First-principles data

MoHfP$_{2}$ in P$\bar{3}$m1, no. 164 (+1.2% [11$\bar{2}$0] uniaxial strain) was studied in PET-OMat-S (machine-learned potential), where its elastic strain energy equals 1.150 meV atom⁻¹ and its longitudinal stress in uniaxial tension (+) or compression (−) equals 1.883 GPa.
ordered Si$_{2.5}$Ge$_{0.5}$N$_{4}$ in Cc, no. 9 (strained +2.25% in shear between [001] and [010]) was studied in PBE+D3(BJ) (remark: doubtful), where its hole effective mass (harmonic mean over directions) equals 1.417 mₑ.
Within PET-OMat-S (machine-learned potential), ordered Ta$_{0.5}$Nb$_{0.5}$C in C2/m, no. 12 (+1.6% [001] uniaxial strain) is found to have an atomic volume of 11.4 Å³ per atom.
Within HSE06@PBE, HfSiC2 in P3m1 (+3% biaxial strain in the (0001) plane) is found to have a calculated VBM–CBM gap of 1.58 eV.
Within GGA-PBEsol, Hf$_{4}$CN$_{3}$ in C2/m, no. 12 (C2/m-type order, 46% pairs of dissimilar atoms) is found to have a ΔE$_{f}$ of -1.79 eV per atom.
Within GGA-PBEsol, Cd$_{2}$AsI in R$\bar{3}$m, no. 166 is found to have an atomic volume of 26.0 Å³ per atom.
MnSiO$_{4}$ in P2$_{1}$3, no. 198 was studied in PBE+U, where its net magnetic moment μ equals 0.50 Bohr magnetons per atom.
Within revPBE, a two-dimensional (2D) nanosheet of FeCoSeTe (remark: doubtful) is found to have an electronic density of states near the Fermi level (within about 0.2 eV) of 0.492 states/eV per atom.